Simulation summary

ordered Al0.25In0.75N [Pm-3m]
functional: PBEsol+D3(BJ)
remark: doubtful: it includes the strain energy of another functional's geometry
enthalpy of mixing ΔH_mix from the Fm-3m end members InN and AlN: 181.9 meV atom⁻¹